Computed values

| Formula | Functional | Remark | Binding energy of the free neutral atom to the sheet (positive if bound) [eV] |
|---|---|---|---|
| adatom of O on free-standing monolayer MoS2 (2H) under 2% biaxial compression | rev-vdW-DF2 | not checked against measurements | 3.62 |